DFT results

DFT (r2SCAN) gives tetragonal BaAg2Se2 (I4/mmm) (remark: without LO-TO splitting) a top optical phonon of 166 cm-1.
MACE-MPA-0 (machine-learned potential) predicts that orthorhombic In2NAs (Pmn21) (ε_biax = +1.2% in the (001) plane) (remark: without LO-TO splitting) has a top optical phonon of 458 cm-1.